compound	space group	system	functional	remark	result	expt.
HfVW(100) slab	Imma	-	r²SCAN	-	surface energy γ 2.87 J m⁻²	-
Mo3Zn2C	P4_132	-	r²SCAN	-	mean atomic volume 13.2 A^3/atom	-
BaMgO2	Cmcm	-	r²SCAN	-	mean atomic volume 15.7 A^3/atom	-
chalcopyrite ZnSiAs2	I-42d	Ga(Si)	the study of a defect (r2SCAN, against HSE06's band edges)	-	ΔE_f of the defect at midgap under optimal growth conditions for its formation -0.27 eV	-
ZnIn2GeN4	I-42m	-	r²SCAN	-	density 6.56 g/cc; decomposition energy ΔE_d (compound minus competing phases) 45 meV atom⁻¹; E_coh per atom 3.82 eV/atom	-
Ba3La4O9	R3	-	a fit to the RPA's screening (on r2SCAN's bands)	-	inverse range of the dielectric screening 1.33 Å⁻¹	-
ReHg8As7P8	P1	-	HSE06	without spin-orbit coupling	calculated band gap 0.07 eV	-
Ru4Ir3	P63/m	-	r²SCAN	-	calculated band gap 0.00 eV	-
chalcopyrite CuGaTe2	-	-	the study of doping limits (r2SCAN+rVV10, against HSE06's band edges)	-	p-type pinning energy relative to the VBM -0.41 eV; E_C − E_F at the n-type doping limit 0.76 eV; higher of the two doping limits, each measured into the gap from its band edge 0.76 eV	-
BiOS(310) slab	Cmce	-	r2SCAN+rVV10	-	surface energy γ 0.55 J m⁻²	-
ThCu2Ge2(201) slab	C2/m	-	r²SCAN	-	vacuum work function 3.89 eV	-
kesterite Ag2ZnGeS4	I-4	-	r2SCAN+rVV10	-	density 4.73 g/cc; decomposition energy ΔE_d (compound minus competing phases) -10 meV atom⁻¹; E_coh per atom 3.52 eV/atom	Ag2ZnGeS4 (tetragonal): density 4.6799 g/cm³ (calculated from X-ray lattice parameters)
S2O5F2(201) slab	P-42_1c	-	r2SCAN+rVV10	-	surface energy γ 0.13 J m⁻²	-
Sc16Cu32Ga15As	Im-3m	-	r²SCAN	-	mean atomic volume 14.4 A^3/atom	-
Hg2SnSiP4	I-4	-	r²SCAN	-	ε_∞ (r2SCAN) 13.20	-
CoZrF6	R-3	-	r2SCAN+rVV10	-	largest atom-resolved magnetic moment 2.62 μB; saturation magnetic polarisation J_s 0.00 T; energy gain of the FM state over the most stable alternative spin configuration -1 meV per magnetic atom	-
ScFe4Si2	Pnnm	-	r²SCAN	-	heat of formation -0.39 eV/atom	-
PbS3	P21/m	interstitial Na	the study of a defect (r2SCAN+rVV10, against HSE06's band edges, with one trapped carrier's self-interaction removed)	-	ΔE_f of the defect at midgap under optimal growth conditions for its formation 0.71 eV; midgap interstitial formation energy E_form relative to the elemental phase -1.44 eV	-
Sr2NiRh	Amm2	-	r²SCAN	-	largest atom-resolved magnetic moment 0.49 μB; saturation magnetic polarisation J_s 0.00 T; abs(P(E_F)) 0.00 %; energy gain of the FM state over the most stable alternative spin configuration -7 meV per magnetic atom	-
Sr8ZrTi7O24	I4mm	-	r²SCAN	-	density 5.12 g/cc; decomposition energy ΔE_d (compound minus competing phases) 12 meV atom⁻¹; E_coh per atom 6.48 eV/atom	-
ferberite (FeWO4)	-	-	HSE06	-	heat of formation -2.00 eV/atom	formation enthalpy -1154.8 kJ/mol, or -1.9948 eV/atom (ferberite, 298.15 K)
Sr2PtGa	R3m	-	optB86b-vdW	-	heat of formation -0.67 eV/atom	-
B-type Sc2O3	-	Cu(Sc)	r2SCAN, against HSE06's band edges	-	position of the defect's donor level below E_CBM 4.41 eV; E_A − E_V 1.93 eV; ionisation energy of the defect's deepest level with respect to the closer band edge 1.93 eV	-
Zr3WN6	Iba2	-	r²SCAN	-	mean atomic volume 12.7 A^3/atom	-
Ti2VO4(001) slab	C2/m	-	r2SCAN+U	-	surface energy γ 1.13 J m⁻²	-
AgCuHgSnSe4	I-4	interstitial Mg	the study of a defect (r2SCAN, against HSE06's band edges)	-	ΔE_f of the defect at midgap under optimal growth conditions for its formation 0.77 eV; midgap interstitial formation energy E_form relative to the elemental phase -1.72 eV	-
ThRh2Ge2	I4/mmm	-	r²SCAN	-	net magnetization 0.00 Bohr magnetons per atom	-
Pd4PbAs3	Imm2	-	r²SCAN	-	density 9.68 g/cc; decomposition energy ΔE_d (compound minus competing phases) 18 meV atom⁻¹; E_coh per atom 3.82 eV/atom; DOS(E_F) 0.39 per eV per atom	-
alpha-BeSO4(100) slab	-	-	r2SCAN+rVV10	-	electron affinity at the semilocal level 1.98 eV; IE (semilocal DFT) 9.87 eV	-
Y2GaAs(101) slab	Cmcm	-	RPBE	on (101)	RPBE energy barrier for dissociative chemisorption of CO2(g) 0.00 eV	-
La2Sc2O5(031) slab	Imma	-	r²SCAN	-	vacuum work function 2.94 eV	-
monoclinic Ga2S3	Cc	-	HSE06	-	calculated band gap 2.95 eV	band gap 3.2 eV